DFT results

HSE gives the Ge–Li complex (Ge_Ga–Li_Ga) in hexagonal gallium mononitride (net magnetization 2 μB (q = +1), 1 μB (q = 0)) a charge-state transition level (1+/0) referenced to the VBM of 0.25 eV and a charge-state transition level (1+/0) under the CBM of 2.97 eV.